DFT results

DFT (r2SCAN) gives Li6Nb4Mn5H30 (space group C2/m) an enthalpy of formation of -0.2 eV per atom.